Simulation summary

According to DFT-PBEsol, the (001) surface of MgY2S3 (I4/mmm) (8.2 Å film) has a surface energy of 1.00 J/m².
At the DFT-r2SCAN level, CoRhZr₄ (I422) shows a density of states within about 0.4 eV of the Fermi level of 1.123 states/eV per atom.
At the MACE-MPA-0 (machine-learned potential) level, a neutral O interstitial in GeAl2O4 (Ama2) (42-atom cell, from the pure elements) shows a formation energy of -1.27 eV.
According to DFT (LDA), the (110) surface of ZrAlMoN3 (I4mm) (4.3 Å film) (remark: doubtful) has a density of states within about 0.2 eV of the Fermi level of 0.530 states/eV per atom.
According to SG4, Sc₄CS₃ (Cmmm) has a formation energy of -1.68 eV per atom.
At the DFT-HSE06 level, ordered Hf₀.₅Ti₀.₅NiSi₀.₅Ge₀.₅ (Cm) shows a calculated band gap of 0.86 eV.
At the DFT-HSE06 level, the (001) face of ullmannite-type IrSbS (9.0 Å thick film) shows a surface energy of 1.30 J/m².
According to DFT-r2SCAN, a neutral magnesium-site vacancy (V_Mg) (site 2 of 2) in Mg₃GeSi₄N₈ (C2) (32-atom simulation cell, with respect to the elemental phases) has a formation energy of 1.87 eV.